First-principles data

DFT-r2SCAN predicts that Ni₃Ta₇O₁₉ (P6₃/m) has an average volume per atom of 12 Å3/atom.